r2SCAN predicts that ordered Ga0.6Al0.4As (R3m) has a direction-averaged hole mass m_h (harmonic mean) of 0.176 mₑ.
PBEsol gives alpha-LiH2N (I-4) (shear strain of +2.25% between the [001] and [110] directions) (remark: doubtful) a direction-averaged hole mass m_h (harmonic mean) of 4.073 mₑ.
PBEsol gives ordered Ge0.5Si2.5N4 (Pm) (under biaxial strain of -3% in the (010) plane) a direction-averaged hole mass m_h (harmonic mean) of 0.992 mₑ, a strain energy per atom of 32.74 meV atom⁻¹ and an average in-plane stress (tensile positive) of -16.31 GPa.
PBE gives ordered LiTa0.5Nb0.5O3 (R-3) (under 4 GPa pressure) (remark: doubtful) a direction-averaged hole mass m_h (harmonic mean) of 1.744 mₑ.